Simulation summary

Within LAK on r2SCAN geometries, a Ga atom (bonded to 4 O; 3.74 Å from the defect) at interstitial H (charge -1; as H on metal; nearest metals Zn at 1.7 Å, Ga at 1.7 Å, Zn at 2.8 Å, Ga at 3.1 Å and Ga at 3.1 Å) in gallium zinc oxide (amorphous, 5 Ga per 1 Zn) (remark: such values missed their lab check; a learned potential made the glass; usually not the lowest form at this charge) is found to have a quadrupole coupling C_Q of ⁷¹Ga of 9.8 MHz.
the elementary step *N2H4 → 2 *NH2 on Rh(111) in the presence of 3.0 preadsorbed PF3 species per nm² (1.01 nm² cell) was studied in harmonic transition-state theory on optB88-vdW//rev-vdW-DF2 (remark: the same calculation in rev-vdW-DF2 missed its lab check on clean surfaces' barriers), where its log10 of the forward rate constant in s⁻¹ (200 °C) equals 9.5, its log10 of the forward rate constant in s⁻¹ (300 °C) equals 10.2, its log10 of the forward rate constant in s⁻¹ (400 °C) equals 10.7 and its log10 of the backward rate constant in s⁻¹ (300 °C, per site at unit coverages) equals -0.7.
The C_i-Ti_Si complex in 4H-SiC [P63mc] (4H polytype, charge -1, Cs symmetry, local vibrational mode: the 2nd highest of 3, an asymmetric Si-C-Ti stretch) was studied in PBEsol at r2SCAN's lattice (remark: may lie within the host's longitudinal optical band), where its harmonic wavenumber equals 976 cm-1.
Within r2SCAN ΔSCF on r2SCAN+rVV10 geometries, a surface O atom (bonded to 4 La; 0.7 Å below the adsorbate-free surface's top heavy atom) beside intact adsorbed acetylacetone (enol) on unfunctionalized (0001) face of hexagonal La2O3 (coverage 0.83 per nm²) (remark: its lab check passed, but had no case like this; the substrate's O line converged slowly; at best metastable, as a reacted form is lower) is found to have an initial-state part of the O 1s shift (relative to the substrate's own line) of -0.22 eV.